Crystal; Case; Method; Remark; Gibbs energy barrier at 25 °C (largest rise from the reactants or any minimum reached first) [kJ/mol]; Log10 of the Eyring rate per bond in s⁻¹ (25 °C, 1 mol/L of preassociated etchant)
the aqueous cleavage of the Si-O bond of Si(OSiH3)2(OH)-OSiH3 (a cluster model of SiO2) by F⁻ with NH4⁺; 3 further explicit waters, etchant at 1 mol/L, its parts already together, associative path; ωB97M-V/C-PCM//B3LYP-D4; this method missed its lab check; 69.4; 0.6